DFT results

Task: estimate the RPBE ΔSCF on r2SCAN+rVV10 geometries result for a surface Si atom (bonded to 3 Co and 3 Si, and to Cl of the adsorbate; 0.2 Å below the adsorbate-free surface's top heavy atom) beside reacted ClF3 (split into Cl (on Si) and 3 × F (on Si)) on clean Si-Co-Si trilayer-terminated CoSi2(111) (coverage 0.91 per nm²) (remark: its lab check passed, but had no case like this; other products may be lower).
Answer: silicon 2p3/2 electron binding energy below the Fermi level after calibration against a single experimental peak 100.11 eV and Si 2p3/2 CLS relative to the substrate component 0.61 eV

Task: estimate the scalar-relativistic r2SCAN result for the Al–La pair (neutral atoms, isolated) (lowest electronic state found, positive if the La end is positive).
Answer: net electric dipole at a pair distance of 0.25 Å 0.07 D, net electric dipole at a pair distance of 0.3 Å -1.00 D, net electric dipole at a pair distance of 0.35 Å -4.22 D, net electric dipole at a pair distance of 0.4 Å -3.51 D, net electric dipole at a pair distance of 0.45 Å -2.72 D and net electric dipole at a pair distance of 0.5 Å -2.10 D

Q: What does harmonic transition-state theory on r2SCAN+rVV10//rev-vdW-DF2 give for the decomposition of surface-bound C2H6 to surface-bound C2H5 and hydrogen adatom on Ru(0001) (remark: the same calculation in rev-vdW-DF2 missed its lab check on barriers)?
A: The log₁₀ of the forward rate constant kf (s⁻¹) at 200 °C is 7.4, the log₁₀ of the forward rate constant kf (s⁻¹) at 300 °C is 8.2, the log₁₀ of the forward rate constant kf (s⁻¹) at 400 °C is 8.8, the log10 of the site-normalized backward rate constant in s⁻¹ at unit coverages, 300 °C is 4.9 and the reactive sticking coefficient at 300 °C (log10) is -2.8.

Q: What does ωB97M-V//ωB97X-D3(BJ) give for the dipolar dissociation (DD) channel e⁻ + CF3OCH3 → F⁻ + [CH3OCF2]⁺ + e⁻ (gas phase) (parent molecule: methyl trifluoromethyl ether) (remark: not checked against measurements)?
A: The reaction threshold energy from thermochemistry at 0 K is 9.28 eV.

Q: What does transition-state theory on HSE06-D3(BJ)//r2SCAN+rVV10 give for the reaction C5H9O2* + H2 → tBuCOOH + H* at a full inhibitor layer of pivalic acid (bound by tBuCOOH + OH* → C5H9O2* + H2O; 3.6 per nm²) on amorphous Al2O3 surface bearing 7.2 OH groups per nm² (1.11 nm² cell, gas at 10 Pa) (remark: r2SCAN+rVV10 missed its lab check on layers' densities and losses; a higher saddle may lie on the way; one patch of a glass that a learned potential made; the slab has a lower form)?
A: The Arrhenius activation energy of the reaction from the adsorbed state at 250 °C is 1.23 eV, the decadic logarithm of the rate coefficient in s⁻¹ for reaction out of the adsorbed state at 250 °C is -2.8, the log10(k_rev/s⁻¹) at 250 °C is 10.1 and the log10 of the reaction probability at 250 °C is -16.8.

Q: What does r2SCAN give for an O atom (bonded to 1 In and 3 Zn; to 1 In and 4 Zn without the defect; 3.90 Å from the defect) at interstitial H (charge -1; as H on metal; nearest metals Zn at 1.6 Å, Zn at 1.9 Å, In at 2.7 Å, Zn at 2.9 Å and Zn at 2.9 Å) in amorphous In-Zn oxide (In:Zn = 1:3) (remark: not checked against measurements; a learned potential made the glass; usually not the lowest form at this charge; includes a lasting rearrangement of the glass; without the cell's charged background, about 0.2 eV higher per unit of positive charge; with the core hole its sign may differ)?
A: The O 1s XPS binding energy shift (initial-state approximation) referenced to the mean of all O sites in the defect-free film is -0.25 eV and the initial-state O 1s core-level binding energy shift relative to the same atom in the defect-free structure is -0.19 eV.

Task: estimate the r2SCAN+rVV10 result for a single Ag adatom on Si(111), with one H on each top Si atom (remark: may depend on the cell and k-mesh).
Answer: distance to the closest H atom at the energetically most favorable site 2.42 Å, adatom height at the lowest-energy site, relative to the outermost atom of the clean surface 0.02 Å, Bader charge in the most favourable adsorption site 0.15 e and unsigned Hirshfeld spin moment of the adatom in its ground-state adsorption site 0.19 μB

Task: estimate the r2SCAN+rVV10//rev-vdW-DF2 result for Ti(CH3NCH2)(N(CH3)2)3 adsorbed on Si-terminated C49-TiSi2(021) (axes a < c < b) (remark: the same calculation in rev-vdW-DF2 missed its lab check).
Answer: formation energy relative to Ti(s), CH4(g), NH3(g) and H2(g) 4.33 eV

Task: estimate the r2SCAN+rVV10 with HSE06 band edges result for Cr on In's site in zinc-blende InAs in F-43m (with the pure elements as reservoirs) (remark: not checked against measurements).
Answer: formation energy ΔEf with the Fermi level at the center of the bandgap 1.36 eV and equilibrium charge state for a mid-gap Fermi level 1 e

Task: estimate the PBEsol result for the band of the C-H stretch of CH bonded to three Si (one mode per cell) at the reacting site before the step H* + H* → H2(g) (at an atom of a step's edge and the lower terrace's nearest (C-H and Si-H); with very narrow terraces) on H-covered 4H-SiC(0001) with bilayer steps (2.6 nm² cell) (remark: not checked against measurements; rough, from few k-points).
Answer: per-cell infrared absorption intensity summed over x and y in the surface plane 0.0 km/mol

Q: What does LAK on r2SCAN geometries give for an O atom (bonded to 1 In and 3 Zn; 2.76 Å from the defect) at an O vacancy holding one H (charge +1; as H on metal; the missing O was bonded to 1 In and 3 Zn; nearest metals Zn at 1.6 Å, Zn at 2.3 Å, In at 2.3 Å, Zn at 2.9 Å and Zn at 3.6 Å) in amorphous In-Zn oxide (In:Zn = 1:2) (remark: such values missed their lab check; a learned potential made the glass; includes a lasting rearrangement of the glass)?
A: The oxygen-17 quadrupolar coupling C_Q is 2.08 MHz.

Task: estimate the HSE06 result for a Mn dopant on a Ga site (MnGa) in wurtzite gallium nitride in P6_3mc (charge 0, spin 2, about C3v symmetry, nucleus: Ga with 4 N at 1.93 to 1.96 Å, 3.19 Å from the atom with the most spin, mean of 6 alike) (remark: the isotropic part lacks core polarization).
Answer: gallium-69 hyperfine parameter along the principal axis of weakest coupling 11.4 MHz, middle principal value of A(⁶⁹Ga) by magnitude 12.4 MHz and ⁶⁹Ga principal hyperfine coupling constant (largest in magnitude) 14.6 MHz

Q: What does r2SCAN+rVV10 with HSE06 band edges give for a B dopant on a Se site (BSe) in gamma-indium monoselenide (on the 3a site with 3 In neighbours at a mean 2.65 Å)?
A: The trap level Et − Ev (0/-) is 0.38 eV and the trap depth Ec − Et (0/-) is 0.77 eV.

Q: What does r2SCAN+rVV10 give for 6-atom W cluster on the W(110) surface (lowest flat-lying form)?
A: The minimum W–W distance within the cluster is 2.55 Å, the distance to the nearest surface W atom is 2.53 Å, the total Bader charge of the cluster is -0.70 e, the Hirshfeld net spin population N↑ − N↓ of the cluster is 1.0 μB and the adhesion energy relative to the free cluster frozen in its supported geometry (positive = bound) is 26.42 eV.

Task: estimate the PBEsol result for H_i in an amorphous-SiO2 stack bounded by Ru(0001) electrodes, with 1.1 more O atoms per nm² (1.1 Å from the electrode's outer plane at interface 1, 10.5×10¹³ per cm²) (remark: one site in one model; only its sign was checked against measurements).
Answer: electron barrier shift (positive for an increase in effective work function) 0.01 eV

Q: What does r2SCAN give for an O atom (bonded to 2 In and 1 Ga; 3.83 Å from the defect) at an O vacancy holding one H (charge +1; as H on metal; the missing O was bonded to 4 In; nearest metals In at 2.2 Å, In at 2.3 Å, In at 2.5 Å, In at 2.5 Å and Ga at 3.5 Å) in amorphous InGaZnO4 of low density (5.53 g/cm³) (remark: not checked against measurements; a learned potential made the glass; without the cell's charged background, about 0.2 eV higher per unit of positive charge; with the core hole its sign may differ)?
A: The O 1s XPS binding energy shift (initial-state approximation) referenced to the mean of all O sites in the defect-free film is 0.29 eV and the initial-state O 1s core-level binding energy shift relative to the same atom in the defect-free structure is 0.14 eV.

Task: estimate the r2SCAN result for Ca-substituted polar orthorhombic Hf0.5Zr0.5O2 with Ca on 3.12% of cation sites and 1.56% of the O sites vacant to compensate it ((001) film at -3% biaxial strain, one quasi-random Zr16Hf15CaO63 cell, single domain, axis 1 the long one and 3 along the polarization as counted from fluorite) (remark: not checked against measurements).
Answer: stress-form piezoelectric constant (e31) -0.31 C/m², stress-form piezoelectric constant (e32) -1.83 C/m², stress-form piezoelectric constant (e15) 0.07 C/m² and stress-form piezoelectric constant (e24) 0.84 C/m²

Task: estimate the ωB97M-V//ωB97X-D3(BJ) result for gaseous AlMe2(NMe2) (name: (dimethylamido)dimethylaluminium).
Answer: E(cation//cation) − E(cation//neutral) -0.41 eV

Q: What does HSE06 ΔSCF on r2SCAN geometries give for a Ga atom (neighbours O at 1.81, 1.86, 1.91 and 1.92 Å; nearest metal Ga at 2.78 Å; 2.18 Å from the defect) at an O vacancy (charge +2; the missing O was bonded to 3 Ga; nearest metals Ga at 2.2 Å, Ga at 2.2 Å, Ga at 2.8 Å, Ga at 3.3 Å and Zn at 3.4 Å) in amorphous Ga-Zn mixed oxide with a molar Ga-to-Zn ratio of 2:1 (remark: not checked against measurements; a learned potential made the glass; includes a lasting rearrangement of the glass; without the cell's charged background, about 0.2 eV higher per unit of positive charge)?
A: The EB(Ga 2p) − ⟨EB(Ga 2p, defect-free film)⟩ is 0.75 eV.

Task: estimate the PBE0-D3(BJ) result for the gas-phase reaction SiPh(OMe)3 + HF → SiPhF(OMe)2 + MeOH.
Answer: magnitude of the imaginary vibrational frequency at the first-order saddle point 446 cm-1, dTS(F-H), breaking bond 1.271 Å, dTS(Si-O), breaking bond 1.782 Å, dTS(O-H), forming bond 1.088 Å and dTS(Si-F), forming bond 2.057 Å

Task: estimate the HSE06//r2SCAN+rVV10 result for the reaction O(surface) + 2 HF(g) → 2 F(surface) + H2O(g) on (111) surface of cubic bixbyite In2O3, initially clean, after substitution of 2 F for each of 3.4 O atoms per nm² (1.78 nm² cell) (remark: not checked against measurements; a rebuilt layer, which a real surface needn't reach).
Answer: average reaction energy from zero to this coverage -1.59 eV and average reaction energy from 1.7 per nm² to this coverage -1.21 eV

Q: What does LAK on r2SCAN geometries give for a Ga atom (bonded to 4 O; 3.22 Å from the defect) at interstitial H (charge -1; as H on metal; nearest metals Ga at 1.5 Å, Ga at 3.0 Å, Ga at 3.1 Å, Ga at 3.1 Å and Ga at 3.2 Å) in amorphous Ga2O3 (remark: such values missed their lab check; a learned potential made the glass; usually not the lowest form at this charge)?
A: The ⁷¹Ga C_Q is 28.9 MHz.

Task: estimate the LC-ωPBE-D3(BJ)/SMD//B3LYP-D4 result for Si-Si scission by F⁻(aq) (Si model cluster: SiH2(OH)-SiF3) (3 further explicit waters, etchant at 1 mol/L, associative path) (remark: this method missed its lab check).
Answer: ΔG‡(25 °C, largest rise from reactants or any earlier minimum) 36.3 kJ mol⁻¹ and log10 of the Eyring rate constant per bond (s⁻¹) at 25 °C and 1 M etchant 6.4

Task: estimate the LDA result for w-ZnO:Cd with Cd at 25% of cation sites ((0001) film at +1% biaxial strain, one quasi-random Zn36Cd12O48 cell) (remark: not checked against measurements; the gap is narrow, which makes responses unsure).
Answer: k_t² 11.6 %